Simulation summary

Crystal	Space group	Functional	Remark	ΔE<sub>mix</sub> vs. Ima2 Ca<sub>2</sub>Al<sub>2</sub>O<sub>5</sub> and Ima2 Sr<sub>2</sub>Al<sub>2</sub>O<sub>5</sub> [meV atom⁻¹]
Al<sub>2</sub>CaSrO<sub>5</sub>	#8	SevenNet-0 (machine-learned potential)	doubtful: the cell and its end members may not have kept one structure	12.46